DFT results

At the DFT-HSE06 level, C-site O (O_C) in β-SiC (3C polytype, charge +1, spin 1/2, about Td symmetry, nucleus: C with 4 Si at 1.89 Å, 5.53 Å from the atom with the most spin, mean of 8 alike) (remark: the cell is far too small for this state) shows a principal ¹³C hyperfine coupling constant of smallest magnitude of 13.4 MHz, a ¹³C hyperfine tensor eigenvalue with the second-largest absolute value of 13.4 MHz, an A(¹³C) principal value (largest in magnitude) of 13.4 MHz and a part of the ¹³C hyperfine constant a_iso due to core-electron spin polarization of 0.41 MHz.